{"compound": "H_i in amorphous InGaZnO₄ with a low mass density of 5.53 g/cm³", "system": "charge: 0, H–Zn bonds: 1.67 Å and 1.72 Å, nearest O to H: 2.24 Å", "method": "DFT-r2SCAN", "remark": "a learned potential made the glass", "Q_B(H) [e]": -0.21}
{"compound": "TiSi", "space_group": "Pnma", "system": "H trapped at a vacancy of Si, H next to 3 Ti", "method": "DFT-r2SCAN", "q_Bader(H) [e]": -0.65, "H Bader volume [Å3]": 6.9}
{"compound": "RhSi", "space_group": "Pnma", "system": "interstitial H (Hᵢ) diffusion, rate-limiting transition state for 3D diffusion, H with 1 Rh and 1 Si neighbors", "method": "DFT-r2SCAN", "q_Bader(H) [e]": -0.10, "H Bader volume [Å3]": 2.9}
{"compound": "TaB₂", "space_group": "P6/mmm", "system": "V_Ta–H complex, H at a site neighboring 1 B", "method": "DFT-r2SCAN", "remark": "the real crystal is probably full of vacancies, unlike this ideal one", "q_Bader(H) [e]": -0.34, "H Bader volume [Å3]": 3.9}
{"compound": "amorphous indium zinc oxide (In:Zn = 1:2 in atomic ratio) with interstitial hydrogen", "system": "charge state q = 0, hydrogen forming 1.79 and 1.97 Å bonds to Zn and a bond of 2.18 Å to In, with its nearest O at 2.37 Å", "method": "DFT-r2SCAN", "remark": "a learned potential made the glass", "Q_B(H) [e]": -0.28}
{"compound": "TiAl₃", "space_group": "I4/mmm", "system": "V_Ti–H complex, H coordination: 1 Ti + 3 Al", "method": "DFT-r2SCAN", "q_Bader(H) [e]": -1.11, "H Bader volume [Å3]": 8.7}
{"compound": "one H atom captured in an O vacancy in a-InGaZnO_x (In:Ga:Zn = 1:3:6)", "system": "charge state 0, H bonded to Ga (1.69 Å) and Zn (1.76 Å), closest O 2.62 Å away from H", "method": "DFT-r2SCAN", "remark": "a learned potential made the glass", "Q_B(H) [e]": -0.48}
{"compound": "excess hydrogen atom in a-Cu₅₀Zr₅₀", "system": "individual cell, minimum-energy site, local environment: Zr at 2.02, 2.05, 2.07, 2.08 Å", "method": "DFT-r2SCAN", "remark": "a learned potential made the glass", "partial charge on hydrogen from Bader analysis [e]": -0.87, "approximate volume change per added H atom [Å3]": 2.2, "max. displacement u_max of the host atoms (reached by Zr) [Å]": 0.07}
{"compound": "one H substituting for O in amorphous Ga₂O₃", "system": "charge: 0, H–Ga bonds: 1.67 Å and 1.97 Å, nearest O to H: 2.50 Å", "method": "DFT-r2SCAN", "remark": "a learned potential made the glass", "Q_B(H) [e]": -0.45}
{"compound": "InN", "space_group": "P6₃mc", "system": "H_i at the (10-10) IDB*, q = +1", "method": "DFT-r2SCAN", "Q_Bader(H), lowest-energy fault site [e]": 0.27, "shortest interatomic distance from H at its lowest-energy position in the fault [Å]": 1.022, "net atomic charge of H from Bader analysis, far from the fault [e]": 0.24, "distance between H and its closest neighboring atom, far from the fault [Å]": 1.017}
{"compound": "amorphous indium zinc oxide (In:Zn = 1:3 in atomic ratio) with interstitial hydrogen", "system": "charge: 0, H–Zn bonds: 1.76 Å and 1.80 Å, nearest O to H: 2.29 Å", "method": "DFT-r2SCAN", "remark": "a learned potential made the glass", "Q_B(H) [e]": -0.21}
{"compound": "one H atom captured in an O vacancy in a-InGaZnO_x (In:Ga:Zn = 3:1:2)", "system": "charge: 0, H–In bonds: 1.84 Å and 2.25 Å, nearest O to H: 2.70 Å", "method": "DFT-r2SCAN", "remark": "a learned potential made the glass", "Q_B(H) [e]": -0.42}
{"compound": "one H atom captured in an O vacancy in a-InGaZnO_x (In:Ga:Zn = 4:2:3)", "system": "charge state 0, H bonded to Ga (1.68 Å) and Zn (1.91 Å), closest O 2.64 Å away from H", "method": "DFT-r2SCAN", "remark": "a learned potential made the glass", "Q_B(H) [e]": -0.44}
{"compound": "one H atom captured in an O vacancy in a-InGaZnO_x (In:Ga:Zn = 3:1:1)", "system": "charge state 0, H bonded to Zn (1.62 Å) and In (2.00 Å), closest O 2.62 Å away from H", "method": "DFT-r2SCAN", "remark": "a learned potential made the glass", "Q_B(H) [e]": -0.45}
{"compound": "one H atom captured in an O vacancy in a-InGaZnO_x (In:Ga:Zn = 1:4:1)", "system": "charge: 0, H–Ga bonds: 1.70 Å and 1.77 Å, nearest O to H: 2.20 Å", "method": "DFT-r2SCAN", "remark": "a learned potential made the glass", "Q_B(H) [e]": -0.48}
{"compound": "H at an interstitial site in amorphous In-Ga-Zn oxide (In:Ga:Zn = 1:3:2 at. ratio)", "system": "q = 0, H–Zn = 1.75 Å, nearest O at 2.31 Å from H", "method": "DFT-r2SCAN", "remark": "a learned potential made the glass", "Q_B(H) [e]": -0.08}
{"compound": "H at an interstitial site in amorphous In-Ga-Zn oxide (In:Ga:Zn = 2:1:3 at. ratio)", "system": "q = 0, H bound to 3 Zn at 1.71/1.78/2.05 Å, closest H···O contact 2.52 Å", "method": "DFT-r2SCAN", "remark": "a learned potential made the glass", "Q_B(H) [e]": -0.30}
{"compound": "H at an interstitial site in amorphous In-Ga-Zn oxide (In:Ga:Zn = 1:2:1 at. ratio)", "system": "q = 0, H–Zn = 1.70 Å, nearest O at 2.33 Å from H", "method": "DFT-r2SCAN", "remark": "a learned potential made the glass", "Q_B(H) [e]": -0.08}
{"compound": "one H atom captured in an O vacancy in a-InGaZnO_x (In:Ga:Zn = 5:1:6)", "system": "q = 0, H bound to 3 In at 1.88/2.01/2.15 Å, closest H···O contact 2.45 Å", "method": "DFT-r2SCAN", "remark": "a learned potential made the glass", "Q_B(H) [e]": -0.50}
{"compound": "H-occupied O vacancy in amorphous In-Ga oxide with In:Ga = 3:1", "system": "charge: 0, H–In bonds: 1.86 Å and 2.14 Å, nearest O to H: 2.56 Å", "method": "DFT-r2SCAN", "remark": "a learned potential made the glass", "Q_B(H) [e]": -0.44}
{"compound": "Ta₂C", "space_group": "P-3m1", "system": "interstitial H (Hᵢ) diffusion, at the highest-energy saddle point for 3D diffusion, H coordinated by 1 C", "method": "DFT-r2SCAN", "q_Bader(H) [e]": -0.24, "H Bader volume [Å3]": 2.5}
{"compound": "one H atom captured in an O vacancy in a-InGaZnO_x (In:Ga:Zn = 2:3:1)", "system": "charge: 0, H–Ga bonds: 1.63 Å and 2.00 Å, nearest O to H: 2.41 Å", "method": "DFT-r2SCAN", "remark": "a learned potential made the glass", "Q_B(H) [e]": -0.46}
{"compound": "one H atom captured in an O vacancy in a-InGaZnO_x (In:Ga:Zn = 5:1:3)", "system": "charge: 0, H–In bonds: 1.84 Å and 1.91 Å, nearest O to H: 2.52 Å", "method": "DFT-r2SCAN", "remark": "a learned potential made the glass", "Q_B(H) [e]": -0.44}
{"compound": "H-occupied O vacancy in amorphous In-Ga oxide with In:Ga = 1:2", "system": "charge state 0, H bonded to Ga (1.66 Å) and In (2.10 Å), closest O 2.53 Å away from H", "method": "DFT-r2SCAN", "remark": "a learned potential made the glass", "Q_B(H) [e]": -0.47}
{"compound": "amorphous gallium zinc oxide (Ga:Zn = 1:5 in atomic ratio) with interstitial hydrogen", "system": "charge: 0, H–Zn bonds: 1.68 Å and 1.83 Å, nearest O to H: 2.45 Å", "method": "DFT-r2SCAN", "remark": "a learned potential made the glass", "Q_B(H) [e]": -0.27}
{"compound": "H-occupied O vacancy in amorphous Ga-Zn oxide with Ga:Zn = 1:2", "system": "charge: 0, H–Zn bonds: 1.64 Å and 1.82 Å, nearest O to H: 2.62 Å", "method": "DFT-r2SCAN", "remark": "a learned potential made the glass", "Q_B(H) [e]": -0.37}
{"compound": "an O vacancy holding one H in amorphous In-Ga-Zn oxide (In:Ga:Zn = 1:1:2)", "system": "charge 0, with H bonded to In at 1.80 Å, and 2.41 Å from the nearest O", "method": "DFT-r2SCAN", "remark": "a learned potential made the glass", "Q_B(H) [e]": -0.42}
{"compound": "an extra H atom in amorphous TaN", "system": "in one cell, at the highest saddle of the easiest endless path, with nearby atoms N 1.31, Ta 1.90, Ta 2.38 Å away", "method": "DFT-r2SCAN", "remark": "a learned potential made the glass", "partial charge on hydrogen from Bader analysis [e]": 0.01, "approximate volume change per added H atom [Å3]": -1.2, "max. displacement u_max of the host atoms (reached by N) [Å]": 0.22}
{"compound": "NiAl", "space_group": "Pm-3m", "system": "interstitial H (Hᵢ) diffusion, rate-limiting transition state for 3D diffusion, H with 1 Ni and 2 Al neighbors", "method": "DFT-r2SCAN", "q_Bader(H) [e]": -0.69, "H Bader volume [Å3]": 4.5}
{"compound": "excess hydrogen atom in a-Ni₅₀Zr₅₀", "system": "individual cell, minimum-energy site, local environment: Zr at 2.03, 2.05, 2.11, 2.12 Å", "method": "DFT-r2SCAN", "remark": "a learned potential made the glass", "partial charge on hydrogen from Bader analysis [e]": -0.75, "approximate volume change per added H atom [Å3]": 1.3, "max. displacement u_max of the host atoms (reached by Ni) [Å]": 0.67}
{"compound": "Ge", "space_group": "Fd-3m", "system": "H interstitial at the (111) coherent twin boundary, q = +1", "method": "r²SCAN (VASP)", "Q_Bader(H), lowest-energy fault site [e]": -0.4, "minimum H–Ge separation for the most stable site within the fault [Å]": 1.668, "net atomic charge of H from Bader analysis, far from the fault [e]": -0.4, "minimum H–Ge distance far from the fault plane [Å]": 1.662}
{"compound": "an extra H atom in amorphous WN", "system": "in one cell, at the highest saddle of the easiest endless path, with nearby atoms N 1.27, N 1.33, W 2.01, W 2.25, W 2.52 Å away", "method": "DFT-r2SCAN", "remark": "a learned potential made the glass", "partial charge on hydrogen from Bader analysis [e]": 0.43, "approximate volume change per added H atom [Å3]": 2.0, "max. displacement u_max of the host atoms (reached by W) [Å]": 0.21}